Relaxed structures from a DFT study of Mg at the coincidence interface of Rh(111) with O-terminated α-quartz SiO2(0001)

They can include metastable forms and reference structures, such as a clean host or a free molecule. Learned potentials proposed many of the starting structures, and made any amorphous part.

A periodic cell (O48Rh92Si20), relaxed in r2SCAN with the first 25 atoms held:
160
Lattice="9.4058 2.3273 0 -6.7184 6.982 0 1.2485 0.1723 25.9086" pbc="T T T"
Si 6.759 2.801 22.11
Si -1.368 5.138 22.058
Si 3.538 5.823 22.062
Si 2.086 1.313 22.208
O 3.373 4.377 22.746
O -1.417 3.805 22.944
O 6.399 4.162 22.872
O -1.533 6.417 23.088
O -4.511 6.906 23.083
O 6.554 1.607 23.213
O 1.36 2.375 23.244
O 3.611 6.901 23.314
Rh -2.983 6.443 24.559
Rh 3.714 4.147 24.734
Rh -0.254 1.803 24.829
Rh 5.121 1.808 24.815
Rh 1.062 4.144 24.845
Rh 6.403 4.155 24.824
Rh -0.327 6.392 24.82
Rh 5.032 6.444 24.834
Rh 1.053 8.769 24.837
Rh 3.719 8.832 24.817
Rh 2.431 1.874 24.937
Rh -1.655 4.065 24.865
Rh 2.333 6.461 24.858
Rh 2.516 0.869 1.041
Rh 3.833 3.201 1.035
Rh 6.527 3.212 1.037
Rh -0.209 5.517 1.029
Rh 5.149 5.527 1.046
Rh 1.162 7.865 1.045
Rh -0.185 0.853 1.103
Rh -1.554 3.202 1.105
Rh 1.165 3.207 1.11
Rh -2.913 5.523 1.052
Rh 2.488 5.519 1.111
Rh -1.537 7.837 1.115
Rh 3.853 7.857 1.06
Rh 7.874 2.399 3.24
Rh -4.219 4.744 3.239
Rh -0.184 2.406 3.267
Rh 2.505 2.402 3.252
Rh 5.195 2.401 3.273
Rh -1.539 4.726 3.276
Rh 1.157 4.74 3.263
Rh 3.847 4.728 3.255
Rh 6.537 4.726 3.263
Rh -5.559 7.057 3.251
Rh -2.863 7.056 3.282
Rh -0.19 7.051 3.251
Rh 2.5 7.055 3.286
Rh 1.168 1.627 5.457
Rh 3.851 1.631 5.465
Rh 6.538 1.633 5.456
Rh -2.877 3.954 5.457
Rh -0.182 3.957 5.453
Rh 2.509 3.954 5.455
Rh 5.194 3.957 5.451
Rh 7.887 3.955 5.456
Rh -4.211 6.287 5.463
Rh -1.52 6.279 5.462
Rh 1.173 6.289 5.455
Rh 3.851 6.283 5.458
Rh 2.513 8.611 5.46
Rh -0.172 0.854 7.649
Rh 1.163 3.191 7.646
Rh -0.158 5.525 7.627
Rh 5.203 5.514 7.631
Rh 1.18 7.841 7.649
Rh 2.509 0.857 7.659
Rh -1.505 3.177 7.663
Rh 3.851 3.182 7.667
Rh 6.552 3.179 7.654
Rh -2.848 5.506 7.657
Rh 2.52 5.507 7.676
Rh -1.511 7.841 7.662
Rh 3.859 7.842 7.671
Rh 5.226 2.421 9.815
Rh -1.496 4.716 9.841
Rh 1.217 4.716 9.836
Rh 3.866 4.731 9.839
Rh 6.573 4.725 9.812
Rh -2.848 7.054 9.815
Rh -0.145 7.052 9.835
Rh 5.219 7.067 9.808
Rh -0.154 2.403 9.854
Rh 2.528 2.407 9.859
Rh 7.91 2.391 9.875
Rh -5.529 7.045 9.874
Rh 2.549 7.054 9.903
Rh 3.878 1.644 11.92
Rh -2.805 3.96 11.937
Rh 5.243 3.954 11.939
Rh 1.217 1.634 11.973
Rh 6.552 1.63 11.996
Rh -0.136 3.949 11.988
Rh 7.919 3.976 12.017
Rh -1.52 6.266 11.952
Rh 1.195 6.289 11.961
Rh 3.925 6.307 12.013
Rh 2.543 8.628 12.04
Rh -4.19 6.294 12.074
Rh 2.621 3.899 12.362
O 1.044 4.905 13.526
O 5.45 5.868 13.601
O 4.771 1.514 13.75
O 8.016 4.139 13.973
O 2.679 8.806 13.977
O 3.474 3.758 14.171
O -3.87 6.117 14.188
Rh -1.883 6.634 14.393
O 0.043 7.075 14.62
Si 8.928 3.114 14.833
Si 5.697 6.926 14.805
Si 4.248 2.584 14.921
Si 0.962 5.8 14.926
O -2.119 4.752 15.336
O 0.824 1.598 15.407
O 2.438 6.217 15.384
O 5.556 3.116 15.69
O 3.396 1.65 15.94
O 8.118 2.596 16.141
O 0.351 4.841 16.094
O 4.904 6.437 16.106
Si 1.92 1.434 16.576
Si 3.42 6.07 16.646
Si -1.13 4.65 16.681
Si 6.643 2.584 16.765
O -4.912 6.95 17.249
O -1.302 3.196 17.313
O 3.336 4.594 17.295
O -0.47 8.09 17.254
O 1.756 2.525 17.757
O -1.496 5.792 17.767
O 3.049 7.134 17.798
O 6.585 3.544 18.063
Si 2.532 3.762 18.439
Si 3.718 8.465 18.417
Si -0.97 7.171 18.469
Si 7.281 4.898 18.564
O 6.145 5.948 18.978
O 9.243 2.344 19.071
O 1.406 4.66 19.15
O -2.182 7.865 19.279
O 0.264 6.943 19.486
O 3.586 3.293 19.561
O 4.762 8.075 19.579
O -1.12 2.311 19.807
Si 5.681 6.907 20.185
Si 4.359 2.109 20.333
Si 9.087 3.332 20.338
Si 1.051 5.77 20.263
O 5.808 2.609 20.817
O 1.158 1.324 20.885
O -2.459 5.277 20.887
O 2.371 6.287 21.027
O 4.912 5.994 21.248
O 0.094 5.161 21.391
O 8.279 2.675 21.567
O 3.56 1.645 21.658

A periodic cell (MgO48Rh92Si20), relaxed in r2SCAN with the first 25 atoms held:
161
Lattice="9.4058 2.3273 0 -6.7184 6.982 0 1.2485 0.1723 25.9086" pbc="T T T"
Si 6.759 2.801 22.11
Si -1.368 5.138 22.058
Si 3.538 5.823 22.062
Si 2.086 1.313 22.208
O 3.373 4.377 22.746
O -1.417 3.805 22.944
O 6.399 4.162 22.872
O -1.533 6.417 23.088
O -4.511 6.906 23.083
O 6.554 1.607 23.213
O 1.36 2.375 23.244
O 3.611 6.901 23.314
Rh -2.983 6.443 24.559
Rh 3.714 4.147 24.734
Rh -0.254 1.803 24.829
Rh 5.121 1.808 24.815
Rh 1.062 4.144 24.845
Rh 6.403 4.155 24.824
Rh -0.327 6.392 24.82
Rh 5.032 6.444 24.834
Rh 1.053 8.769 24.837
Rh 3.719 8.832 24.817
Rh 2.431 1.874 24.937
Rh -1.655 4.065 24.865
Rh 2.333 6.461 24.858
Rh 2.499 0.877 1.04
Rh 3.815 3.209 1.031
Rh 6.511 3.218 1.032
Rh -2.933 5.533 1.042
Rh -0.227 5.526 1.027
Rh 5.132 5.535 1.041
Rh 1.145 7.873 1.044
Rh -0.204 0.862 1.1
Rh -1.573 3.21 1.099
Rh 1.145 3.217 1.104
Rh 2.468 5.528 1.107
Rh -1.555 7.845 1.109
Rh 3.833 7.865 1.054
Rh 2.466 2.42 3.242
Rh 7.837 2.416 3.235
Rh 3.808 4.744 3.246
Rh -4.258 4.759 3.225
Rh -5.597 7.072 3.247
Rh -0.228 7.068 3.247
Rh -0.222 2.422 3.256
Rh 5.155 2.418 3.259
Rh -1.58 4.741 3.268
Rh 6.498 4.741 3.252
Rh 1.116 4.757 3.26
Rh -2.903 7.073 3.269
Rh 2.461 7.071 3.28
Rh 1.114 1.653 5.442
Rh 3.8 1.651 5.449
Rh 6.484 1.657 5.442
Rh -2.929 3.977 5.441
Rh -0.24 3.984 5.443
Rh 2.455 3.978 5.439
Rh 5.141 3.979 5.441
Rh 7.829 3.978 5.445
Rh -4.266 6.305 5.445
Rh -1.577 6.305 5.447
Rh 3.796 6.305 5.447
Rh 1.116 6.314 5.451
Rh 2.455 8.638 5.453
Rh -0.239 0.891 7.64
Rh 2.436 0.886 7.635
Rh -1.582 3.204 7.648
Rh 1.094 3.219 7.626
Rh 3.778 3.218 7.644
Rh 6.479 3.213 7.642
Rh -2.926 5.532 7.64
Rh -0.235 5.542 7.631
Rh 5.137 5.549 7.62
Rh -1.59 7.863 7.638
Rh 1.111 7.874 7.646
Rh 2.443 5.545 7.653
Rh 3.787 7.874 7.652
Rh -0.255 2.438 9.82
Rh 2.445 2.441 9.827
Rh 5.125 2.448 9.772
Rh -1.59 4.727 9.84
Rh 6.453 4.749 9.845
Rh 1.087 4.786 9.819
Rh 3.746 4.777 9.817
Rh -5.631 7.089 9.842
Rh -2.949 7.081 9.789
Rh -0.262 7.098 9.789
Rh 5.114 7.096 9.802
Rh 7.799 2.433 9.87
Rh 2.415 7.102 9.876
Rh 1.117 1.675 11.928
Rh 3.769 1.662 11.918
Rh -2.944 4.013 11.925
Rh 5.02 3.982 11.94
Rh -1.625 6.285 11.897
Rh 6.431 1.725 11.952
Rh -0.231 4.026 12.015
Rh 7.838 4.011 12.018
Rh 2.375 4.061 12.005
Rh 3.765 6.35 11.95
Rh -4.284 6.358 12.027
Rh 1.031 6.42 12.027
Rh 2.453 8.67 12.016
O 5.042 1.429 13.716
O 1.262 4.077 13.779
O 5.678 6.214 13.815
O 4.343 3.857 14.018
O 2.792 8.794 13.973
O 8.025 4.058 14.124
O 0.406 6.582 14.111
Mg 6.204 4.492 14.438
Rh -1.627 6.566 14.367
O -3.698 6.458 14.475
Si 1.213 5.344 14.799
Si 4.52 2.501 14.851
Si 9.057 3.051 14.875
Si -3.6 4.95 15.005
O 2.65 5.923 15.278
O 0.896 1.618 15.417
O -1.987 4.823 15.485
O 5.836 2.992 15.736
O 3.462 1.868 15.857
O 8.327 2.476 16.226
O 0.481 4.883 16.194
O 5.014 6.546 16.212
Si 2.027 1.52 16.548
Si 3.499 6.102 16.63
Si -0.986 4.658 16.792
Si 6.876 2.451 16.884
O -1.232 3.167 17.332
O -4.776 7.051 17.27
O -0.357 7.971 17.266
O 3.5 4.698 17.426
O 3.003 7.277 17.613
O 1.851 2.628 17.708
O -1.386 5.73 17.933
O 6.732 3.47 18.115
Si 3.762 8.512 18.344
Si 2.589 3.842 18.468
Si -0.924 7.162 18.549
Si 7.362 4.875 18.6
O 9.293 2.369 19.041
O 6.188 5.881 18.991
O 1.425 4.741 19.118
O -2.164 7.927 19.237
O 4.773 7.996 19.48
O 3.564 3.325 19.631
O 0.281 7.022 19.602
O -1.045 2.328 19.842
Si 5.697 6.875 20.167
Si 9.118 3.312 20.345
Si 1.059 5.789 20.294
Si 4.36 2.127 20.353
O 5.813 2.623 20.81
O 1.192 1.29 20.871
O -2.461 5.277 20.875
O 2.376 6.305 21.04
O 4.905 5.989 21.23
O 0.091 5.128 21.375
O 8.277 2.654 21.544
O 3.571 1.624 21.661

A slab (MgO48Rh91Si20, net moment 3.8 μB), relaxed in r2SCAN with the first 25 atoms held:
160
Lattice="9.4058 2.3273 0 -6.7184 6.982 0 0 0 39.36" pbc="T T F"
Si 6.759 2.801 15.211
Si -1.368 5.138 15.159
Si 3.538 5.823 15.162
Si 2.086 1.313 15.308
O 3.373 4.377 15.846
O -1.417 3.805 16.044
O 6.399 4.162 15.973
O -1.533 6.417 16.189
O -4.511 6.906 16.183
O 1.36 2.375 16.344
O -0.164 8.589 16.314
O 3.611 6.901 16.414
Rh -2.983 6.443 17.659
Rh 3.714 4.147 17.835
Rh -0.254 1.803 17.93
Rh 5.121 1.808 17.916
Rh 1.062 4.144 17.946
Rh 6.403 4.155 17.924
Rh -0.327 6.392 17.92
Rh 5.032 6.444 17.935
Rh -5.687 6.505 17.917
Rh 1.053 8.769 17.938
Rh 2.431 1.874 18.037
Rh -1.655 4.065 17.965
Rh 2.333 6.461 17.959
O -1.007 1.524 6.525
O 3.759 2.568 6.522
O -4.147 4.895 6.54
O 0.38 6.108 6.499
O 3.198 3.74 7.469
O -4.701 6.044 7.518
O -0.066 7.27 7.523
O -1.518 2.645 7.561
Si 0.858 6.036 8.043
Si -0.591 1.415 8.086
Si 4.126 2.561 8.098
Si -3.802 4.829 8.119
O 2.367 6.277 8.491
O 0.896 1.687 8.586
O 5.585 2.908 8.635
O -2.352 5.137 8.696
O 3.456 1.51 9.122
O 8.156 2.642 9.066
O 0.229 5.002 9.105
O 4.897 6.104 9.116
Si 1.97 1.364 9.743
Si 6.691 2.545 9.748
Si 3.394 5.96 9.691
Si -1.22 4.815 9.791
O 3.217 4.478 10.315
O -4.935 6.851 10.319
O -0.268 8.047 10.334
O -1.295 3.298 10.352
O 3.126 7.01 10.893
O 1.786 2.401 10.976
O 6.607 3.58 10.986
O -1.406 5.822 11.043
Si -5.677 6.042 11.511
Si -2.098 2.58 11.568
Si 2.478 3.737 11.56
Si -0.883 7.244 11.598
O -3.243 3.576 12.082
O 1.358 4.685 12.22
O 2.532 9.228 12.166
O -2.122 8.009 12.3
O 3.555 3.382 12.708
O -4.617 5.714 12.672
O 0.302 7.035 12.678
O -1.087 2.245 12.791
Si -3.703 4.544 13.283
Si -0.312 0.957 13.398
Si 4.353 2.175 13.425
Si 1.047 5.783 13.368
O 5.796 2.666 13.923
O 1.147 1.295 13.987
O -2.453 5.268 13.986
O 2.384 6.27 14.119
O 4.922 5.985 14.36
O 0.096 5.159 14.495
O 8.267 2.673 14.641
O 3.553 1.639 14.726
Rh 5.075 3.374 20.044
Rh 7.771 3.384 20.045
Rh 1.029 5.69 20.043
Rh 1.055 1.028 20.12
Rh 3.757 1.041 20.054
Rh -3.014 3.375 20.058
Rh -0.314 3.374 20.122
Rh 2.403 3.379 20.121
Rh -4.314 5.702 20.071
Rh -1.672 5.696 20.059
Rh 3.727 5.69 20.122
Rh -0.296 8.008 20.128
Rh 2.404 8.038 20.059
Rh -1.639 2.573 22.284
Rh 1.046 2.578 22.292
Rh 3.738 2.572 22.259
Rh 6.424 2.576 22.282
Rh 9.104 2.57 22.254
Rh -2.987 4.917 22.253
Rh -0.306 4.899 22.296
Rh 2.388 4.909 22.282
Rh 5.078 4.901 22.265
Rh -4.328 7.228 22.27
Rh -1.629 7.233 22.294
Rh 1.043 7.225 22.277
Rh 3.733 7.227 22.294
Rh -0.303 1.799 24.474
Rh 2.399 1.797 24.475
Rh 5.077 1.799 24.487
Rh -1.649 4.135 24.478
Rh 1.049 4.125 24.484
Rh 3.737 4.122 24.466
Rh 6.415 4.132 24.468
Rh -5.667 6.453 24.469
Rh -2.984 6.455 24.471
Rh -0.297 6.452 24.484
Rh 2.391 6.455 24.474
Rh 5.077 6.453 24.472
Rh 1.042 8.782 24.47
Rh 1.04 1.039 26.653
Rh 3.734 1.028 26.686
Rh -2.986 3.348 26.672
Rh 5.075 3.349 26.681
Rh 7.765 3.342 26.652
Rh -0.301 3.352 26.69
Rh 2.384 3.361 26.667
Rh -4.329 5.685 26.684
Rh -1.638 5.676 26.673
Rh 1.048 5.695 26.679
Rh 3.737 5.681 26.686
Rh -0.296 8.011 26.703
Rh 2.403 8.019 26.656
Rh -1.645 2.587 28.849
Rh 1.049 2.581 28.846
Rh 9.107 2.585 28.83
Rh -2.978 4.909 28.847
Rh 2.385 4.901 28.845
Rh 3.754 2.568 28.892
Rh 6.403 2.57 28.894
Rh -0.299 4.912 28.854
Rh 5.081 4.891 28.865
Rh -4.312 7.241 28.859
Rh -1.644 7.246 28.886
Rh 1.034 7.239 28.864
Rh 3.736 7.233 28.856
Rh -0.327 1.792 30.998
Rh 2.336 1.795 30.997
Rh 1.077 4.108 31.016
Rh 3.732 4.166 31.003
Rh 6.434 4.166 31.003
Rh 5.07 6.435 31.026
Rh -5.673 6.466 31.003
Rh 2.387 6.463 31.009
Rh 1.092 8.767 30.995
Rh -1.631 4.091 31.058
Rh -0.223 6.448 31.06
Rh -3.075 6.454 31.053
Mg 5.073 1.784 31.417
Rh -1.655 5.739 32.934

A slab (O48Rh91Si20, net moment 5.6 μB), relaxed in r2SCAN with the first 25 atoms held:
159
Lattice="9.4058 2.3273 0 -6.7184 6.982 0 0 0 39.36" pbc="T T F"
Si 6.759 2.801 15.211
Si -1.368 5.138 15.159
Si 3.538 5.823 15.162
Si 2.086 1.313 15.308
O 3.373 4.377 15.846
O -1.417 3.805 16.044
O 6.399 4.162 15.973
O -1.533 6.417 16.189
O -4.511 6.906 16.183
O 1.36 2.375 16.344
O -0.164 8.589 16.314
O 3.611 6.901 16.414
Rh -2.983 6.443 17.659
Rh 3.714 4.147 17.835
Rh -0.254 1.803 17.93
Rh 5.121 1.808 17.916
Rh 1.062 4.144 17.946
Rh 6.403 4.155 17.924
Rh -0.327 6.392 17.92
Rh 5.032 6.444 17.935
Rh -5.687 6.505 17.917
Rh 1.053 8.769 17.938
Rh 2.431 1.874 18.037
Rh -1.655 4.065 17.965
Rh 2.333 6.461 17.959
O -1.006 1.522 6.524
O 3.759 2.57 6.522
O -4.149 4.893 6.54
O 0.381 6.106 6.499
O 3.196 3.741 7.471
O -4.701 6.043 7.518
O -0.064 7.269 7.522
O -1.518 2.644 7.559
Si 0.859 6.035 8.043
Si -0.592 1.414 8.086
Si 4.124 2.561 8.099
Si -3.802 4.828 8.119
O 2.369 6.277 8.491
O 0.895 1.687 8.588
O 5.583 2.908 8.637
O -2.35 5.135 8.694
O 3.455 1.508 9.121
O 8.155 2.641 9.065
O 0.23 5.003 9.106
O 4.898 6.105 9.117
Si 1.969 1.363 9.743
Si 6.69 2.544 9.748
Si 3.395 5.959 9.692
Si -1.22 4.814 9.79
O 3.217 4.477 10.315
O -4.936 6.85 10.319
O -0.269 8.047 10.334
O -1.295 3.297 10.351
O 3.126 7.009 10.894
O 1.787 2.4 10.976
O 6.607 3.579 10.986
O -1.408 5.822 11.041
Si -5.677 6.041 11.511
Si -2.098 2.58 11.568
Si 2.479 3.736 11.56
Si -0.884 7.243 11.598
O -3.243 3.575 12.083
O 1.358 4.684 12.221
O 2.532 9.227 12.167
O -2.123 8.008 12.3
O 3.556 3.381 12.709
O -4.617 5.714 12.672
O 0.301 7.033 12.677
O -1.086 2.245 12.79
Si -3.703 4.544 13.283
Si -0.312 0.957 13.398
Si 4.353 2.175 13.425
Si 1.047 5.782 13.368
O 5.796 2.665 13.923
O 1.147 1.295 13.987
O -2.452 5.267 13.986
O 2.384 6.27 14.118
O 4.922 5.985 14.36
O 0.097 5.159 14.496
O 8.267 2.674 14.641
O 3.553 1.639 14.726
Rh 5.074 3.374 20.044
Rh 7.77 3.385 20.045
Rh 1.029 5.69 20.043
Rh 1.055 1.028 20.12
Rh 3.758 1.04 20.054
Rh -3.014 3.375 20.058
Rh -0.314 3.374 20.121
Rh 2.403 3.379 20.12
Rh -4.314 5.702 20.073
Rh -1.672 5.695 20.059
Rh 3.726 5.69 20.123
Rh -0.296 8.009 20.128
Rh 2.403 8.038 20.06
Rh -1.638 2.574 22.284
Rh 1.045 2.579 22.293
Rh 3.737 2.573 22.257
Rh 6.424 2.576 22.279
Rh 9.103 2.571 22.254
Rh -2.987 4.917 22.254
Rh -0.306 4.899 22.296
Rh 2.388 4.909 22.283
Rh 5.078 4.902 22.265
Rh -4.329 7.229 22.269
Rh -1.63 7.232 22.292
Rh 1.042 7.224 22.276
Rh 3.732 7.228 22.295
Rh -0.303 1.801 24.479
Rh 2.399 1.798 24.473
Rh 5.077 1.8 24.483
Rh -1.649 4.136 24.48
Rh 1.05 4.125 24.486
Rh 3.736 4.122 24.465
Rh 6.415 4.132 24.466
Rh -5.667 6.454 24.47
Rh -2.984 6.455 24.469
Rh -0.299 6.452 24.481
Rh 2.389 6.454 24.476
Rh 5.077 6.453 24.473
Rh 1.042 8.783 24.469
Rh 1.038 1.04 26.655
Rh 3.734 1.029 26.681
Rh 5.076 3.348 26.675
Rh 7.762 3.337 26.654
Rh -2.983 3.352 26.672
Rh -0.302 3.351 26.699
Rh 2.387 3.359 26.674
Rh -4.329 5.687 26.681
Rh -1.638 5.681 26.68
Rh 1.05 5.692 26.68
Rh 3.736 5.681 26.683
Rh -0.299 8.008 26.697
Rh 2.403 8.018 26.654
Rh -1.648 2.578 28.847
Rh 9.108 2.581 28.832
Rh -2.978 4.91 28.848
Rh 2.385 4.903 28.849
Rh 1.052 2.584 28.852
Rh 3.766 2.565 28.895
Rh 6.394 2.561 28.892
Rh -0.306 4.914 28.856
Rh 5.082 4.891 28.855
Rh -4.309 7.243 28.853
Rh 1.029 7.236 28.855
Rh 3.738 7.233 28.853
Rh -1.647 7.257 28.893
Rh -0.302 1.791 30.997
Rh 2.366 1.813 30.978
Rh 1.054 4.14 31.018
Rh 6.434 4.129 30.981
Rh 3.727 4.151 30.98
Rh -5.685 6.466 30.999
Rh -3.058 6.485 31.047
Rh 2.394 6.457 31.005
Rh 5.083 6.454 31.022
Rh 1.069 8.772 30.974
Rh -1.648 4.044 31.057
Rh -0.246 6.491 31.051
Rh -1.643 5.683 32.895

A slab (MgO48Rh92Si20, net moment 4.8 μB), relaxed in r2SCAN with the first 25 atoms held:
161
Lattice="9.4058 2.3273 0 -6.7184 6.982 0 0 0 39.36" pbc="T T F"
Si 6.759 2.801 15.211
Si -1.368 5.138 15.159
Si 3.538 5.823 15.162
Si 2.086 1.313 15.308
O 3.373 4.377 15.846
O -1.417 3.805 16.044
O 6.399 4.162 15.973
O -1.533 6.417 16.189
O -4.511 6.906 16.183
O 1.36 2.375 16.344
O -0.164 8.589 16.314
O 3.611 6.901 16.414
Rh -2.983 6.443 17.659
Rh 3.714 4.147 17.835
Rh -0.254 1.803 17.93
Rh 5.121 1.808 17.916
Rh 1.062 4.144 17.946
Rh 6.403 4.155 17.924
Rh -0.327 6.392 17.92
Rh 5.032 6.444 17.935
Rh -5.687 6.505 17.917
Rh 1.053 8.769 17.938
Rh 2.431 1.874 18.037
Rh -1.655 4.065 17.965
Rh 2.333 6.461 17.959
O -1.007 1.522 6.525
O 3.759 2.568 6.522
O -4.147 4.896 6.54
O 0.381 6.107 6.499
O 3.197 3.74 7.469
O -4.701 6.044 7.519
O -0.065 7.269 7.522
O -1.518 2.644 7.56
Si 0.859 6.035 8.043
Si -0.591 1.414 8.086
Si 4.125 2.56 8.098
Si -3.802 4.829 8.12
O 2.368 6.277 8.491
O 0.896 1.686 8.586
O 5.584 2.908 8.636
O -2.351 5.137 8.696
O 3.456 1.51 9.122
O 8.156 2.642 9.066
O 0.23 5.002 9.105
O 4.897 6.104 9.116
Si 1.97 1.363 9.742
Si 6.691 2.545 9.748
Si 3.394 5.96 9.691
Si -1.219 4.814 9.791
O 3.217 4.478 10.315
O -4.935 6.85 10.319
O -0.269 8.047 10.334
O -1.295 3.297 10.351
O 3.126 7.01 10.893
O 1.786 2.4 10.975
O 6.607 3.579 10.986
O -1.406 5.822 11.043
Si -5.677 6.042 11.511
Si -2.098 2.58 11.568
Si 2.479 3.736 11.56
Si -0.883 7.244 11.598
O -3.243 3.576 12.082
O 1.358 4.684 12.221
O 2.532 9.227 12.166
O -2.122 8.008 12.301
O 3.556 3.381 12.708
O -4.617 5.713 12.672
O 0.302 7.035 12.677
O -1.087 2.245 12.791
Si -3.703 4.544 13.283
Si -0.312 0.957 13.398
Si 4.353 2.175 13.425
Si 1.047 5.783 13.367
O 5.796 2.666 13.923
O 1.147 1.295 13.987
O -2.453 5.268 13.987
O 2.384 6.27 14.119
O 4.922 5.984 14.36
O 0.096 5.16 14.495
O 8.267 2.674 14.642
O 3.553 1.639 14.726
Rh 5.074 3.373 20.045
Rh 7.769 3.384 20.047
Rh 1.031 5.69 20.044
Rh 1.056 1.027 20.12
Rh 3.757 1.04 20.054
Rh -3.014 3.375 20.057
Rh -0.313 3.373 20.116
Rh 2.404 3.378 20.121
Rh -4.314 5.702 20.071
Rh -1.671 5.696 20.061
Rh 3.727 5.691 20.124
Rh -0.296 8.009 20.127
Rh 2.403 8.039 20.06
Rh -1.639 2.573 22.278
Rh 1.047 2.579 22.291
Rh 3.738 2.573 22.26
Rh 6.427 2.576 22.285
Rh 9.105 2.571 22.259
Rh -2.988 4.915 22.253
Rh -0.308 4.9 22.291
Rh 2.387 4.91 22.283
Rh 5.078 4.901 22.266
Rh -4.328 7.228 22.269
Rh -1.629 7.231 22.293
Rh 1.043 7.225 22.276
Rh 3.731 7.227 22.297
Rh -0.299 1.8 24.472
Rh 2.397 1.796 24.477
Rh 5.076 1.798 24.48
Rh -1.648 4.13 24.473
Rh 1.042 4.128 24.477
Rh 3.736 4.12 24.466
Rh 6.418 4.13 24.466
Rh -5.669 6.455 24.472
Rh -2.983 6.454 24.472
Rh -0.3 6.455 24.487
Rh 2.392 6.457 24.479
Rh 5.08 6.453 24.473
Rh 1.043 8.787 24.477
Rh 1.039 1.033 26.667
Rh 3.733 1.026 26.68
Rh -2.986 3.351 26.664
Rh -0.294 3.351 26.683
Rh 2.39 3.364 26.666
Rh 5.076 3.352 26.674
Rh 7.766 3.354 26.674
Rh -4.335 5.683 26.675
Rh -1.637 5.677 26.685
Rh 1.051 5.688 26.672
Rh 3.731 5.683 26.68
Rh -0.293 8.006 26.695
Rh 2.397 8.011 26.665
Rh 9.099 2.579 28.848
Rh -2.984 4.903 28.85
Rh 5.082 4.904 28.848
Rh -1.642 2.589 28.881
Rh 1.052 2.579 28.854
Rh 3.737 2.572 28.86
Rh 6.42 2.577 28.865
Rh -0.298 4.908 28.861
Rh 2.387 4.903 28.86
Rh -4.324 7.234 28.854
Rh -1.642 7.231 28.884
Rh 1.047 7.24 28.87
Rh 3.741 7.231 28.864
Rh -0.246 1.776 31.02
Rh 2.388 1.804 31.016
Rh 1.053 4.12 31.022
Rh 3.729 4.134 31.016
Rh 6.383 4.114 31.028
Rh -1.642 4.192 31.042
Rh -3.092 6.404 31.032
Rh -0.186 6.415 31.046
Rh 5.066 6.442 31.02
Rh -5.688 6.455 31.013
Rh 2.405 6.457 31.017
Rh 1.052 8.793 31.027
Rh 5.067 1.885 31.062
Rh -1.65 7.163 32.854
Mg -1.609 2.58 33.041
